Within r2SCAN+DMFT at 600 K, IrAg2O4 (C2/m, #12) (remark: with mostly assumed scattering) is found to have a κe(600 K) from paramagnetic DMFT of 7.6 W/m·K and a DMFT power factor in the paramagnetic state at 600 K of 0.0 μW/(cm K²). Fe3VSi2 (C2/m, #12) (double counting: fixed, bands: r2scan, kelvin: 600) was studied in r2SCAN+DMFT at 600 K with a fixed double counting (remark: with mostly assumed scattering), where its κe(600 K) from paramagnetic DMFT equals 4.5 W/m·K. Within r2SCAN+DMFT at 600 K with a fixed double counting, W3Mn2 (P4/mmm) (double counting: fixed, bands: r2scan, kelvin: 600) (remark: with mostly assumed scattering) is found to have a κe(600 K) from paramagnetic DMFT of 45.6 W/m·K. MnTi3 (Fm-3m, #225) (double counting: fixed, bands: r2scan, kelvin: 600) was studied in r2SCAN+DMFT at 600 K with a fixed double counting (remark: with mostly assumed scattering), where its κe(600 K) from paramagnetic DMFT equals 39.6 W/m·K. ordered CoGa0.5Al0.5 (P4/mmm, #123) was studied in r2SCAN+DMFT at 600 K with a fixed double counting (remark: with mostly assumed scattering), where its κe(600 K) from paramagnetic DMFT equals 36.1 W/m·K. Within r2SCAN+DMFT at 600 K with a fixed double counting, Pt7Mn (Fm-3m, #225) (remark: with mostly assumed scattering) is found to have a κe(600 K) from paramagnetic DMFT of 99.9 W/m·K. Within r2SCAN+DMFT at 600 K with a fixed double counting, Cr8V (I4/mmm, #139) (remark: with mostly assumed scattering) is found to have a κe(600 K) from paramagnetic DMFT of 61.2 W/m·K. full-Heusler VFe2Si was studied in r2SCAN+DMFT at 600 K with a fixed double counting (remark: with mostly assumed scattering), where its κe(600 K) from paramagnetic DMFT equals 12.9 W/m·K. IrMgO4 (P21/c, #14) was studied in r2SCAN+DMFT at 600 K (remark: with mostly assumed scattering), where its κe(600 K) from paramagnetic DMFT equals 7.0 W/m·K. Re6La4O19 (I23, #197) was studied in r2SCAN+DMFT at 600 K (remark: with mostly assumed scattering), where its κe(600 K) from paramagnetic DMFT equals 2.6 W/m·K and its DMFT power factor in the paramagnetic state at 600 K equals 0.0 μW/(cm K²). Within r2SCAN+DMFT at 600 K, BiCo2O6 (P-31m) (remark: with mostly assumed scattering) is found to have a κe(600 K) from paramagnetic DMFT of 8.0 W/m·K. TaFeB3 (Cmcm) was studied in r2SCAN+DMFT at 600 K with a fixed double counting (remark: with mostly assumed scattering), where its κe(600 K) from paramagnetic DMFT equals 20.2 W/m·K.